rhombohedral barium lanthanum tantalum oxide (Ba2LaTaO6) (#148), (0001) in-plane biaxial strain of -2% / r2SCAN+D3(BJ)-ATM / softest optical mode frequency at q = 0 (negative if unstable): -60.16 1/cm / average ε∞: 4.321 / n∞ (orientational average): 2.079 / birefringence n∥ − n⊥ relative to the optic axis: -0.021
tetragonal Ta3Mo2Rh intermetallic (#123) / PET-OMAD-S (machine-learned potential) / softest optical mode frequency at q = 0 (negative if unstable): 73.72 1/cm
rhombohedral GaSb3Se4Te2 (#160) / rVV10 / calculated energy gap: 0.00 eV
KRb3SeTe (R3m) / MACE-MPA-0 (machine-learned potential) / Voigt–Reuss–Hill shear modulus: 7.27 GPa / isotropic Young's modulus in the Voigt–Reuss–Hill (VRH) scheme: 18.74 GPa / maximum zone-centre phonon frequency ω_max of the modelled cell: 106.2 1/cm / ΔH_mix relative to Rb4SeTe (R-3m) and K4SeTe (R-3m): 8.478 meV atom⁻¹ / Poisson's ratio (Voigt–Reuss–Hill average): 0.288 / polycrystalline longitudinal sound velocity: 2.893 km s⁻¹
LaAuZn2Ge (Imm2) / PET-OMat-S (machine-learned potential) / mean atomic volume: 20.4 Å³ per atom
tetragonal SrAg2Zn2 intermetallic (#139) / DFT-PBEsol / mean density of states in a window of roughly ±0.2 eV centred on EF: 0.448 states/eV per atom
trigonal calcium lutetium sulfide (Ca2LuS3) (#164) / optB88-vdW / softest optical mode frequency at q = 0 (negative if unstable): 106.6 1/cm
tetragonal silver mercury aluminum sulfide (AgHg2AlS4) (#121) / vdW-DF3-opt1 (remark: doubtful) / mh* (harmonic average over directions): 1.081 m_e
cubic sodium lead zinc fluoride (Na2PbZnF6) (#225) / DFT-HSE06 / calculated Eg (direct): 5.356 eV
orthorhombic Ag5Pt intermetallic (#47) / MACE-MPA-0 (machine-learned potential) / softest optical mode frequency at q = 0 (negative if unstable): 43.13 1/cm
antiperovskite Sc3BIn (#221) / rSCAN / mean density of states in a window of roughly ±0.4 eV centred on EF: 0.919 states/eV per atom
tetragonal MgHfPt4Zn2 intermetallic (#123), same cell size and shape as MgHfRh4Zn2 / GAM / mean density of states in a window of roughly ±0.2 eV centred on EF: 0.533 states/eV per atom
cubic cobalt digermanide (#225) / HISS / softest optical mode frequency at q = 0 (negative if unstable): 188.8 1/cm
tetragonal Sc3Ag2Zn intermetallic (#123) / AM05 / mean density of states in a window of roughly ±0.2 eV centred on EF: 0.882 states/eV per atom
tetragonal ZnY2Sc intermetallic (#123) / DFT (LDA) / mean density of states in a window of roughly ±0.2 eV centred on EF: 1.444 states/eV per atom / average vF: 2.078 10⁵ m/s
CdZnAl3InO8 (Cm) / SevenNet-l3i5 (machine-learned potential) / mean atomic volume: 11.3 Å³ per atom
orthorhombic cobalt nickel boride (CoNiB) (#69) / DFT-PBEsol / mean density of states in a window of roughly ±0.4 eV centred on EF: 0.957 states/eV per atom / spin polarization near the Fermi level: -16.71 % / maximum local spin moment: 0.610 μB
BeO (P42/mnm) / PBEsol0 / calculated energy gap: 9.71 eV; vs experiment: BeO (P63mc): band gap = 10.6 eV
AgHf2Ti (P4/mmm) / HISS / elastic stiffness constant C13: 91.53 GPa / elastic stiffness constant C33: 160.1 GPa / elastic stiffness constant C44: 82.09 GPa / Poisson's ratio (Voigt–Reuss–Hill average): 0.264 / polycrystalline longitudinal sound velocity: 4.328 km s⁻¹ / speed of sound (shear waves, polycrystal): 2.452 km s⁻¹
rhombohedral Ni3Sn2Pb intermetallic (#155) / N12 / mean atomic volume: 17.2 Å³ per atom
tetragonal Zn2SSe (#122) / DFT-HSE06 / calculated energy gap: 2.85 eV
monoclinic sodium aluminum gallium oxide (Na3AlGa2O6) (#12) / DFT-r2SCAN / mean atomic volume: 9.9 Å³ per atom
Zn5In2S8 (I-4m2) / HISS / calculated energy gap: 3.14 eV; vs experiment: Zn5In2S8 (hexagonal): band gap = 2.84 eV
monoclinic beryllium zinc cadmium sulfide (BeZnCd4S6) (#8) / PET-OMAD-S+D3(BJ) (machine-learned potential) / formation energy: -0.78 eV/atom